First-principles data

crystal; space group; theory; remark; result
MgSiAsP; Cc; r²SCAN with spin–orbit coupling; -; intrinsic electron or hole concentration at 900 K 4.3e+15 per cm³
triclinic Ba4N4V; P-1; r²SCAN with spin–orbit coupling; The undoped crystal's own electrons and holes change the coefficient by 10 μV/K or more up to 10¹⁹ per cm³ at 300 K, up to 10²⁰ at 600 K and up to 10²⁰ at 900 K, and the second set's often at heavier doping and lower temperature too. Those values, of which some even have their sign reversed, hang on the gap, and on giving electrons and holes the same relaxation time. r2SCAN usually makes a gap too narrow. HSE06 gives these bands a gap of 0.36 eV; "intrinsic electron or hole concentration at 300 K 2.6e+18 per cm³; intrinsic electron or hole concentration at 600 K 4.1e+19 per cm³; intrinsic electron or hole concentration at 900 K 1.4e+20 per cm³"
monoclinic LaN3Y2; C2/m; HSE06 with spin–orbit coupling; -; "intrinsic electron or hole concentration at 600 K 2.9e+15 per cm³; intrinsic electron or hole concentration at 900 K 1.9e+17 per cm³"
monoclinic Ba3P3Sn; P21/c; HSE06 with spin–orbit coupling; -; intrinsic electron or hole concentration at 900 K 3.9e+16 per cm³
triclinic Na2C6O4Br2·4H2O; P-1; r²SCAN with spin–orbit coupling; -; intrinsic electron or hole concentration at 900 K 7.9e+16 per cm³
cubic BiIrZr; F-43m; HSE06 with spin–orbit coupling; -; "intrinsic electron or hole concentration at 600 K 9.9e+15 per cm³; intrinsic electron or hole concentration at 900 K 2.6e+17 per cm³"
rhombohedral InPbRh3S2; R-3m; HSE06 with spin–orbit coupling; -; "intrinsic electron or hole concentration at 300 K 5.1e+20 per cm³; intrinsic electron or hole concentration at 600 K 5.6e+20 per cm³; intrinsic electron or hole concentration at 900 K 6.3e+20 per cm³"
BaPd(PO4)2; C2/m; r²SCAN with spin–orbit coupling; The undoped crystal's own electrons and holes change the coefficient by 10 μV/K or more up to 10¹⁸ per cm³ at 900 K, and the second set's often at heavier doping and lower temperature too. Those values hang on the gap, and on giving electrons and holes the same relaxation time. r2SCAN usually makes a gap too narrow. HSE06 gives these bands a gap of 2.62 eV; "intrinsic electron or hole concentration at 600 K 2.6e+15 per cm³; intrinsic electron or hole concentration at 900 K 2.9e+17 per cm³"
Ca3Al2Ge2; Immm; HSE06 with spin–orbit coupling; -; "intrinsic electron or hole concentration at 300 K 2.8e+21 per cm³; intrinsic electron or hole concentration at 600 K 2.8e+21 per cm³; intrinsic electron or hole concentration at 900 K 2.8e+21 per cm³"
Ag2In2TeS3; C2; r²SCAN with spin–orbit coupling; The undoped crystal's own electrons and holes change the coefficient by 10 μV/K or more up to 10¹⁹ per cm³ at 900 K, and the second set's often at heavier doping and lower temperature too. Those values hang on the gap, and on giving electrons and holes the same relaxation time. r2SCAN usually makes a gap too narrow. HSE06 gives these bands a gap of 1.29 eV; "intrinsic electron or hole concentration at 600 K 1.4e+16 per cm³; intrinsic electron or hole concentration at 900 K 3.8e+17 per cm³"
tetragonal CuGaHg2Te4; I-42m; r²SCAN with spin–orbit coupling; The undoped crystal's own electrons and holes change the coefficient by 10 μV/K or more up to 10¹⁹ per cm³ at 300 K, up to 10¹⁹ at 600 K and up to 10²⁰ at 900 K, and the second set's often at heavier doping and lower temperature too. Those values, of which some even have their sign reversed, hang on the gap, and on giving electrons and holes the same relaxation time. r2SCAN usually makes a gap too narrow; "intrinsic electron or hole concentration at 300 K 4.9e+17 per cm³; intrinsic electron or hole concentration at 600 K 2.4e+18 per cm³; intrinsic electron or hole concentration at 900 K 6.3e+18 per cm³"
AgInSe2; R3m; r²SCAN with spin–orbit coupling; The undoped crystal's own electrons and holes change the coefficient by 10 μV/K or more up to 10²⁰ per cm³ at 300 K, up to 10²¹ at 600 K and up to 10²¹ at 900 K, and the second set's often at heavier doping and lower temperature too. Those values, of which some even have their sign reversed, hang on the overlap, and on giving electrons and holes the same relaxation time. r2SCAN can close a real gap. HSE06 gives these bands no gap; "intrinsic electron or hole concentration at 300 K 1.6e+20 per cm³; intrinsic electron or hole concentration at 600 K 2.4e+20 per cm³; intrinsic electron or hole concentration at 900 K 3.3e+20 per cm³"
I-copper tungsten selenide; -; r²SCAN with spin–orbit coupling; The undoped crystal's own electrons and holes change the coefficient by 10 μV/K or more up to 10¹⁸ per cm³ at 900 K, and the second set's often at heavier doping and lower temperature too. Those values hang on the gap, and on giving electrons and holes the same relaxation time. r2SCAN usually makes a gap too narrow. HSE06 gives these bands a gap of 1.89 eV; intrinsic electron or hole concentration at 900 K 1.3e+17 per cm³
MnP-type rhodium silicide; -; r²SCAN with spin–orbit coupling; The undoped crystal's own electrons and holes change the coefficient by 10 μV/K or more up to 10²¹ per cm³ at 300 K, up to 10²¹ at 600 K and up to 10²¹ at 900 K, and the second set's often at heavier doping and lower temperature too. Those values, of which some even have their sign reversed, hang on the overlap, and on giving electrons and holes the same relaxation time. HSE06 gives these bands no gap; "intrinsic electron or hole concentration at 300 K 8.5e+20 per cm³; intrinsic electron or hole concentration at 600 K 1e+21 per cm³; intrinsic electron or hole concentration at 900 K 1.3e+21 per cm³"
SrInAs; Pnma; r²SCAN with spin–orbit coupling; The undoped crystal's own electrons and holes change the coefficient by 10 μV/K or more up to 10²⁰ per cm³ at 300 K, up to 10²⁰ at 600 K and up to 10²⁰ at 900 K, and the second set's often at heavier doping and lower temperature too. Those values, of which some even have their sign reversed, hang on the overlap, and on giving electrons and holes the same relaxation time. r2SCAN can close a real gap. HSE06 gives these bands no gap; "intrinsic electron or hole concentration at 300 K 1.7e+20 per cm³; intrinsic electron or hole concentration at 600 K 2.2e+20 per cm³; intrinsic electron or hole concentration at 900 K 2.9e+20 per cm³"
tetragonal Ag2GaInTe4; I-42m; r²SCAN with spin–orbit coupling; The undoped crystal's own electrons and holes change the coefficient by 10 μV/K or more up to 10¹⁸ per cm³ at 300 K, up to 10¹⁹ at 600 K and up to 10²⁰ at 900 K, and the second set's often at heavier doping and lower temperature too. Those values, of which some even have their sign reversed, hang on the gap, and on giving electrons and holes the same relaxation time. r2SCAN usually makes a gap too narrow. HSE06 gives these bands a gap of 0.43 eV; "intrinsic electron or hole concentration at 300 K 2.5e+17 per cm³; intrinsic electron or hole concentration at 600 K 2.5e+18 per cm³; intrinsic electron or hole concentration at 900 K 9.9e+18 per cm³"
triclinic arsenic triselenide (As2Se3); P-1; HSE06 with spin–orbit coupling; -; intrinsic electron or hole concentration at 900 K 1.2e+15 per cm³
rhombohedral AsBiSe2Te; R3m; r²SCAN with spin–orbit coupling; The undoped crystal's own electrons and holes change the coefficient by 10 μV/K or more up to 10¹⁸ per cm³ at 300 K, up to 10¹⁹ at 600 K and up to 10²⁰ at 900 K, and the second set's often at heavier doping and lower temperature too. Those values, of which some even have their sign reversed, hang on the gap, and on giving electrons and holes the same relaxation time. r2SCAN usually makes a gap too narrow. HSE06 gives these bands a gap of 0.24 eV; "intrinsic electron or hole concentration at 300 K 1.6e+17 per cm³; intrinsic electron or hole concentration at 600 K 2.6e+18 per cm³; intrinsic electron or hole concentration at 900 K 1.2e+19 per cm³"
Cu2ZnGeSe4; I-4; HSE06 with spin–orbit coupling; -; "intrinsic electron or hole concentration at 600 K 1e+15 per cm³; intrinsic electron or hole concentration at 900 K 7e+16 per cm³"
orthorhombic zinc diphosphide (ZnP2); Pna21; r²SCAN with spin–orbit coupling; -; intrinsic electron or hole concentration at 900 K 8.2e+15 per cm³
monoclinic PtS4Sn; C2/m; r²SCAN with spin–orbit coupling; -; intrinsic electron or hole concentration at 900 K 5.3e+16 per cm³
orthorhombic AsCaSbSrZn; Cmc21; r²SCAN with spin–orbit coupling; The undoped crystal's own electrons and holes change the coefficient by 10 μV/K or more up to 10¹⁸ per cm³ at 900 K, and the second set's often at heavier doping and lower temperature too. Those values hang on the gap, and on giving electrons and holes the same relaxation time. r2SCAN usually makes a gap too narrow. HSE06 gives these bands a gap of 0.83 eV; "intrinsic electron or hole concentration at 300 K 2.8e+13 per cm³; intrinsic electron or hole concentration at 600 K 4.2e+16 per cm³; intrinsic electron or hole concentration at 900 K 6.7e+17 per cm³"
AlPSe2S2; P222; r²SCAN with spin–orbit coupling; -; intrinsic electron or hole concentration at 900 K 2.4e+15 per cm³
Pd3Bi2S2; C2/m; r²SCAN with spin–orbit coupling; The undoped crystal's own electrons and holes change the coefficient by 10 μV/K or more up to 10²¹ per cm³ at 300 K, up to 10²¹ at 600 K and up to 10²¹ at 900 K, and the second set's often at heavier doping and lower temperature too. Those values, of which some even have their sign reversed, hang on the overlap, and on giving electrons and holes the same relaxation time. r2SCAN can close a real gap. HSE06 gives these bands no gap; "intrinsic electron or hole concentration at 300 K 1.5e+21 per cm³; intrinsic electron or hole concentration at 600 K 1.6e+21 per cm³; intrinsic electron or hole concentration at 900 K 1.7e+21 per cm³"